In4Ga2PAs5 (space group P1), Ti substituting for In (site 1 of 4), 1 in 12 by r²SCAN → net magnetic moment of the simulation cell (spin only) 1 Bohr magnetons, largest on-site spin moment 0.840 Bohr magnetons
NaLaHf<sub>2</sub>O<sub>6</sub> (space group Imm2, orthorhombic), Sb substitutional on Hf, on 1 of 8 sublattice sites by mTASK → theoretical widest band gap in the vicinity of the Fermi level 3.131 eV, theoretical energy of the lowest unoccupied state relative to the highest occupied state 0.000 eV
PtSeTe (space group C2/m, monoclinic), (010) surface plane, thickness t = 8.0 Å by r²SCAN → work function φ 5.09 eV
YCuS<sub>2</sub> (space group P2<sub>1</sub>2<sub>1</sub>2<sub>1</sub>, orthorhombic) by HSE06 → theoretical widest band gap in the vicinity of the Fermi level 2.104 eV, theoretical energy of the lowest unoccupied state relative to the highest occupied state 2.104 eV
Nb<sub>4</sub>AlSiC<sub>2</sub> (space group P-6m2, hexagonal), (11-20) surface plane, thickness t = 4.7 Å by HISS → near-Fermi-level density of states (DOS, window half-width ≈ 0.2 eV) 0.289 states/eV per atom
Rh<sub>2</sub>BiPS<sub>2</sub> (space group P2<sub>1</sub>, monoclinic) by SCAN+rVV10 (remark: doubtful: it includes the strain energy of another functional's geometry) → ΔE<sub>mix</sub> vs. P213 RhBiS and P213 RhPS 107.7 meV atom⁻¹
Al5As3Se3 (space group Pm), neutral Se vacancy (2-fold site), 33-atom cell, from the pure elements by r²SCAN → defect formation enthalpy ΔH<sub>f</sub> 2.73 eV
PdNi<sub>2</sub>InSb (space group P3m1, trigonal), (11-20) surface plane, thickness t = 8.4 Å by HSE12s → near-Fermi-level density of states (DOS, window half-width ≈ 0.2 eV) 0.374 states/eV per atom
TiCu<sub>3</sub>Ag<sub>5</sub> (space group Imm2, orthorhombic) by PBEsol → V/N 14.9 Å³ per atom
Ta<sub>4</sub>GeS<sub>7</sub> (space group R3m, rhombohedral), dopants far apart by rev-vdW-DF2 (remark: doubtful: it includes the strain energy of another functional's geometry) → pair interaction energy (negative = attractive) -0.536 eV
PdTl<sub>2</sub>Br<sub>2</sub>Cl<sub>4</sub> (space group I4/mmm, tetragonal), (100) surface plane, thickness t = 10.4 Å by HSE06 → E<sub>vac</sub> − E<sub>CBM</sub> 5.93 eV
SnGe<sub>6</sub>Se<sub>3</sub>S<sub>2</sub>Te<sub>2</sub> (space group Imm2, orthorhombic) by PET-OMat-S (machine-learned potential) (remark: doubtful: the cell and its end members may not have kept one structure) → ΔE<sub>mix</sub> vs. Imm2 SnGe<sub>6</sub>Se<sub>5</sub>Te<sub>2</sub> and Imm2 SnGe<sub>6</sub>S<sub>5</sub>Te<sub>2</sub> 2.485 meV atom⁻¹
WFeCo<sub>2</sub> (space group P4/mmm, tetragonal) by MS-B86bl → near-Fermi-level density of states (DOS, window half-width ≈ 0.4 eV) 0.673 states/eV per atom
Zr<sub>5</sub>GaSn<sub>2</sub> (space group I4/mcm, tetragonal), (100) surface plane, thickness t = 11.1 Å by PBEsol → near-Fermi-level density of states (DOS, window half-width ≈ 0.2 eV) 1.048 states/eV per atom
WTi<sub>2</sub>SiC<sub>4</sub> (space group Pm, monoclinic), neutral interstitial Si, supercell size: 32 atoms, reference: pure elements by AM05 (remark: doubtful: it includes the strain energy of another functional's geometry) → defect formation enthalpy ΔH<sub>f</sub> 0.35 eV
In<sub>8</sub>Al (space group I4/mmm, tetragonal), (100) surface plane, thickness t = 15.2 Å by PBEsol → theoretical energy gap 0.00 eV
Sc3Ru2Ni (space group P4/mmm) by r²SCAN → a 3.201 angstrom, c-axis lattice parameter 9.406 angstrom, theoretical density 6.816 g/cm³, average nearest-neighbour interatomic distance 2.734 angstrom, minimum nearest-neighbour distance 2.714 angstrom
Zr<sub>2</sub>S (space group P-3m1, trigonal), (11-20) surface plane, thickness t = 10.6 Å by HISS (remark: doubtful: it includes the strain energy of another functional's geometry) → surface energy 1.89 J m⁻²
InAlTe<sub>3</sub> (space group Cc, monoclinic) by HSE06 → formation energy per atom -0.51 eV/atom
YIr<sub>3</sub>AlB (space group P6<sub>3</sub>/mmc, hexagonal) by PBEsol → near-Fermi-level density of states (DOS, window half-width ≈ 0.4 eV) 0.472 states/eV per atom, modulus of rigidity (Hill average) 106.2 GPa, E<sub>VRH</sub> 274.0 GPa, maximum zone-centre vibrational frequency of the computational cell 569.5 1/cm, Poisson's ratio (Hill) 0.290, longitudinal wave speed c<sub>L</sub> in a polycrystal 5.272 km/s
CuAg<sub>3</sub>O<sub>4</sub> (space group Fmmm, orthorhombic) by PBEsol → longitudinal wave speed c<sub>L</sub> in a polycrystal 4.543 km/s, transverse elastic wave velocity in the polycrystal 1.344 km/s, Θ<sub>D</sub> (elastic) 192.2 K
Cu<sub>2</sub>AlBS<sub>4</sub> (space group C2, monoclinic) by r²SCAN → optical transition energy (median) 6.481 eV
RuRh3 (space group P63/mmc) by rev-vdW-DF2 (remark: doubtful: it includes the strain energy of another functional's geometry) → formation energy per atom 0.04 eV/atom
Pb2SnSTe2 (space group P-3m1) by PBEsol → formation energy per atom -0.39 eV/atom
ZrVNi4Ga2 (space group P4/mmm) by PBEsol → near-Fermi-level density of states (DOS, window half-width ≈ 0.4 eV) 0.765 states/eV per atom, ΔE<sub>mix</sub> vs. Fm-3m VNi<sub>2</sub>Ga and Fm-3m ZrNi<sub>2</sub>Ga -0.567 meV atom⁻¹
ZnCdHgS<sub>3</sub> (space group Cc, monoclinic) by r2SCAN+D3(BJ)-ATM+SOC → m<sub>e</sub>* 0.14 m₀
wolframite-type indium orthovanadate (space group P2/c, monoclinic) by r²SCAN → m<sub>e</sub>* 2.83 m₀
SrCa<sub>5</sub>Zn<sub>4</sub> (space group P4/mmm, tetragonal) by r²SCAN → near-Fermi-level density of states (DOS, window half-width ≈ 0.2 eV) 0.779 states/eV per atom
Al<sub>3</sub>PAs<sub>2</sub> (space group I-4m2, tetragonal) by mBEEF → theoretical widest band gap in the vicinity of the Fermi level 2.024 eV, theoretical energy of the lowest unoccupied state relative to the highest occupied state 2.024 eV
Pd<sub>5</sub>CuAs (space group P4/mmm, tetragonal), neutral Pd vacancy (11-fold site), supercell size: 28 atoms, reference: pure elements by HSE06 (remark: doubtful: it includes the strain energy of another functional's geometry) → defect formation enthalpy ΔH<sub>f</sub> 1.34 eV
Mg<sub>3</sub>ZnO<sub>4</sub> (space group P-43m, cubic), Cu substitutional on Zn, on 1 of 4 sublattice sites by r²SCAN → a 4.555 angstrom, doped-site bond distance d<sub>avg</sub>, averaged over the 4 nearest neighbours 1.995 angstrom, volume change per atom -0.056 %
La<sub>2</sub>Pt<sub>2</sub>Si<sub>3</sub>Ge (space group Amm2, orthorhombic) by rev-vdW-DF2 (remark: doubtful: it includes the strain energy of another functional's geometry) → formation energy per atom -1.04 eV/atom